| compound | space group | system | theory | remark | conduction band minimum below the vacuum level [eV] |
|---|---|---|---|---|---|
| Sb₂Te₃ | R3̄m, No. 166 | nanosheet, 2 layers | PBE+D3(BJ) | - | 4.26 |
| Sb₆SSe₄Te₄ | Cm, No. 8 | nanosheet, 1 layer | HSE06@PBE | doubtful | 4.39 |
| In₃PAsSb | Imm2, No. 44 | (100) surface, 8.7 Å film | LAK | - | 3.87 |
| Si₃H | - | nanosheet | LDA | - | 3.99 |